First-principles data

* Ti-Au compound TiAu4 (No. 87): r2SCAN meta-GGA (remark: doubtful: it includes the strain energy of another functional's geometry) energy of formation -0.28 eV/atom
* Pd6TeSe5 (R32): AM05 density of states within about 0.4 eV of the Fermi level 0.541 states/eV per atom
* In5P3As2 (R3m): DFT (PBE) energy of formation -0.23 eV/atom
* Sb2Se2Te (No. 160): r²SCAN+D3(BJ) (remark: doubtful: it includes the strain energy of another functional's geometry) energy of formation -0.23 eV/atom